{"compound": "Pt₂Te₃", "space_group": "R3̄m, No. 166", "system": "element: Pt", "method": "r2SCAN, initial state alone", "average Pt 4f7/2 binding energy in the initial-state approximation [eV]": 71.40, "initial-state ΔEB of Pt 4f7/2 (max − min over sites) [eV]": 0.81}